Calculated properties

ωB97X-D3(BJ) run on gas-phase reaction HfI4 + Si(OH)(NH2)3 → Hf(OSi(NH2)3)I3 + HI, second reactant: a molecular model of a silanol on nitride; surface modeled: silicon nitride finished: Hf-I distance (reacting bond in the first reactant) = 2.64 Å, Hf-I Mayer bond order (reacting bond in the first reactant) = 1.26, Hirshfeld charge on the Hf in the first reactant = 0.39 e, H-O distance (reacting bond in the second reactant) = 0.96 Å, H-O Mayer bond order (reacting bond in the second reactant) = 0.94
ωB97X-D3(BJ) run on the gas-phase reaction HfI4 + Si(NH2)4 → Hf(NH2)I3 + SiI(NH2)3, second reactant: a molecular model of an amino group; surface modeled: silicon nitride finished: Hf-I distance (reacting bond in the first reactant) = 2.64 Å, Hf-I Mayer bond order (reacting bond in the first reactant) = 1.26, Hirshfeld charge on the Hf in the first reactant = 0.39 e, Si-N distance (reacting bond in the second reactant) = 1.72 Å, Si-N Mayer bond order (reacting bond in the second reactant) = 1.18, Hirshfeld charge on the Si in the second reactant = 0.46 e